Computed values

PET-OMat-S (machine-learned potential) predicts that TaV7Cr2Mn2 [I4mm] has a bulk modulus B0 of 201 GPa. PBEsol predicts that ZrPd2In [P4/mmm, no. 123] has a cell volume per atom of 17.9 A^3/atom. LDA predicts that Ru3Cu8 [C2/m] has a DOS near EF (about ±0.4 eV) of 0.990 states/eV per atom. HSE06 gives a (010)-oriented surface of KNaZnO2 [C2/c, no. 15] (slab thickness = 9.6 Å) an average nearest-neighbour interatomic distance of 2.182 Å, a slab thickness between the outermost nuclei of 8.972 Å and a shortest interatomic contact of 1.964 Å. PET-OMAD-S (machine-learned potential) gives CuPd5Au6In4 [Fmmm, no. 69] a bulk modulus B0 of 148 GPa. HSE06 predicts that Cs2CaZn2S4 [C2/m, no. 12] has a bulk modulus B0 of 30 GPa. r²SCAN-L gives the (11-20) surface of Ba2NiZn [R3m] (8.7 Å film) a vacuum work function of 2.46 eV. WC predicts that the (11-20) surface of TaMo6 [R-3] (17.6 Å film) (remark: doubtful: it includes the strain energy of another functional's geometry) has a surface energy per unit area of 3.47 J m-2. PET-OMAD-S+D3(BJ) (machine-learned potential) gives NaLi2Ca6N3Te3 [C2/m, no. 12] a Hill-averaged shear modulus GH of 49.67 GPa, a Young's modulus (Voigt–Reuss–Hill average) of 117.3 GPa, an ω_max(Γ) of the simulation cell of 502.1 cm^-1, a ΔH_mix relative to LiCa2NTe (P4/mmm) and NaCa2NTe (P4/mmm) of -0.943 meV/atom, a ν_VRH of 0.181 and a polycrystalline longitudinal elastic wave velocity vl of 5.624 km s⁻¹. r²SCAN-L predicts that Sr2Pt2SiGe5 [Amm2, no. 38] has a calculated bandgap of 0.00 eV. r²SCAN+SOC gives Ti3TaAl4 [C2/m, no. 12] a DOS near EF (about ±0.4 eV) of 0.685 states/eV per atom. r²SCAN-L gives the point defect As_i^{0} in CuGeAsTe [R3m, no. 160] (28-atom cell, chemical potentials of the pure elements) (remark: doubtful: it includes the strain energy of another functional's geometry) a defect formation energy of 1.98 eV. SevenNet-0 (machine-learned potential) predicts that a neutral Zr-on-Al antisite in ZrTa2AlC2 [P63/mmc] (48-atom cell, from the pure elements) has a defect formation energy of 0.37 eV. LDA gives the point defect Sb_Mo in D019 MoCo3 (sublattice concentration 1/6) (remark: doubtful: it includes the strain energy of another functional's geometry) a substitutional energy of 0.71 eV. PET-OMAD-S (machine-learned potential) predicts that the point defect Vac_Zn^{0} (site 1 of 3) in SrAg6Zn6 [C2/m, no. 12] (26-atom cell, chemical potentials of the pure elements) has a defect formation energy of 0.98 eV. HSE06 gives a (001)-oriented surface of Cs2AgCl [Cmcm, no. 63] (slab thickness = 9.8 Å) a calculated lowest direct band-gap energy E_dir of 0.444 eV. PET-OMat-S (machine-learned potential) predicts that a (110)-oriented surface of Ti3WNi2 [P4/mmm, no. 123] (slab thickness = 8.7 Å) has a surface energy per unit area of 2.03 J m-2. HSE06 gives Au substituting for Ag in Sc4Ag2CuAl [R-3m] (1 in 8) a DOS near EF (about ±0.4 eV) of 0.540 states/eV per atom. HSE06 gives Ag3GaTe4 [I-42m] a DOS near EF (about ±0.4 eV) of 0.534 states/eV per atom. PBEsol gives TiIrCo6 [P4/mmm, no. 123] a DOS near EF (about ±0.4 eV) of 1.445 states/eV per atom, a spin polarisation of the electronic states near the Fermi level of 4.77 % and a largest atomic spin magnetic moment of 0.843 Bohr magnetons. r2SCAN predicts that the point defect Fe_Cu (site 2 of 2) in β-Cu3V2O8 (sublattice concentration 1/6) (remark: not the ground state) has a net magnetic moment of the simulation cell (spin only) of 9 Bohr magnetons and a largest atomic spin magnetic moment of 3.890 Bohr magnetons. HSE06 gives a neutral Ge vacancy in MgGeP2O8 [C2/m] (48-atom cell, from the pure elements) (remark: doubtful: it includes the strain energy of another functional's geometry) a defect formation energy of 12.70 eV. PBEsol predicts that MnFe8 [I4/mmm] has a cell volume per atom of 10.8 A^3/atom. LDA predicts that the (110) surface of MoMn2Al [Fm-3m] (4.1 Å film) (remark: doubtful: it includes the strain energy of another functional's geometry) has a surface energy per unit area of 2.34 J m-2. r2SCAN predicts that a (010)-oriented surface of In2AlSb3 [Imm2, no. 44] (slab thickness = 20.3 Å) has an average nearest-neighbour interatomic distance of 2.733 Å, a slab thickness between the outermost nuclei of 18.55 Å and a shortest interatomic contact of 2.670 Å. r²SCAN+SOC gives Zr3O [P6322, no. 182] a DOS near EF (about ±0.4 eV) of 0.630 states/eV per atom. r²SCAN+rVV10 gives a neutral He interstitial in Al2TaNbO8 [Cm] (36-atom cell) a calculated widest gap in the density of states around EF of 4.227 eV and a calculated E_gap (HOMO-LUMO) of 4.227 eV. MACE-MPA-0 (machine-learned potential) gives the (11-20) surface of Mn3Fe4 [R3m] (4.9 Å film) (remark: not the ground state) a surface energy per unit area of 2.70 J m-2. r2SCAN predicts that the point defect Te_Se (4-fold site) in Co4GaSe8 [I-4m2, no. 119] (sublattice concentration 1/16) has a cell parameter a of 7.148 Å, a unit-cell parameter c of 10.13 Å, a mean distance between the dopant and its 4 nearest neighbours of 2.551 Å and a per-atom volume change ΔV/V0 of 1.996 %. HSE06 predicts that ZrNbAlC [P-6m2, no. 187] has a calculated bandgap of 0.00 eV. LDA predicts that a (11-20)-oriented surface of BaIrGeO6 [P312, no. 149] (slab thickness = 10.2 Å) (remark: not the ground state; doubtful: it includes the strain energy of another functional's geometry) has a surface energy per unit area of 0.95 J m-2. PBEsol gives a (001) thin film of Hf2CoNi6 (thickness ≈ 12 Å, indices referred to the ordered cell, Pd substituted for the outermost Ni) an average nearest-neighbour interatomic distance of 2.486 Å, a z_max − z_min of the atomic positions of 10.45 Å and a distance from a substituted site to the nearest host atom in the film of 2.613 Å.